ordered SnS1.5Se0.5, two-dimensional (2D) nanosheet; DFT (r2SCAN); cell parameter a 3.714 Å; unit cell dimension b 12.85 Å; thickness d from the bottommost to the topmost atom 3.255 Å
zincblende aluminum nitride; DFT-PBEsol; cell parameter a 4.388 Å; density ρ 3.223 g/cm3; ⟨d_NN⟩ 1.900 Å; minimum nearest-neighbour distance 1.900 Å [observed: a = 4.38 Å (zincblende, 298 K); AlN (hexagonal, P63mc): density = 3.26 g/cm³ (theoretical)]